* zinc-blende BeSe: hybrid DFT (HSE06) calculated band gap E<sub>g</sub> 3.5 eV [observed: band gap = 4.3 eV (adamantine, 300 K)]
* B<sub>4</sub>N<sub>2</sub>PSb [#8], -1% biaxial strain in the (100) plane: DFT (LDA) average DOS within approximately ±0.2 eV of the Fermi level 0.127 states/eV per atom
* Si4GeSn3 [P3m1], -0.8% biaxial strain in the (0001) plane: PET-MAD-S 1.6 (machine-learned potential) volume 26 A^3/atom
* SiSeS [#127]: DFT (r2SCAN) volume 20 A^3/atom